Calculated properties

freestanding (001)-oriented rutile TiO<sub>2</sub> (P42/mnm) film 10 cation layers thick, 2×2 supercell, 4 NH<sub>3</sub> adsorbed on each surface per 84 Å² cell by r²SCAN on r²SCAN+rVV10 geometries (remark: not checked against measurements; these methods wrongly put other TiO2 phases below rutile) => ΔE vs. bulk rutile (P42/mnm) + free NH<sub>3</sub> at 0 K 159.5 meV per cation